{"compound": "Rh2AgF7(010) slab", "space_group": "Imma, orthorhombic", "method": "r²SCAN", "surface formation energy [J/m^2]": 0.7}
{"compound": "yttrium monosilicide(010) slab", "space_group": "Cmcm, orthorhombic", "method": "r2SCAN+rVV10", "surface formation energy [J/m^2]": 0.9}
{"compound": "Al39Ti19Sc2(100) slab", "space_group": "Pmmm, orthorhombic", "method": "r²SCAN", "surface formation energy [J/m^2]": 1.9}
{"compound": "Zn23N16", "space_group": "P1", "system": "(100) surface", "method": "r²SCAN", "surface formation energy [J/m^2]": 1.0}
{"compound": "Bi6Au5ReSb6(10-12) slab", "space_group": "P-3, trigonal", "method": "r²SCAN", "remark": "perhaps lowered by a distortion", "surface formation energy [J/m^2]": 0.5}
{"compound": "Pr3RhTe4", "space_group": "I-42d", "system": "(310) surface", "method": "r2SCAN+rVV10", "surface formation energy [J/m^2]": 0.9}
{"compound": "AlNi2NaO6(101) slab", "space_group": "Pnma, orthorhombic", "system": "ISPIN = 1", "method": "r2SCAN+U+rVV10", "remark": "may be polar", "surface formation energy [J/m^2]": 1.6}
{"compound": "IrReSi2(10-1) slab", "space_group": "P2_1, monoclinic", "method": "r²SCAN", "surface formation energy [J/m^2]": 2.0}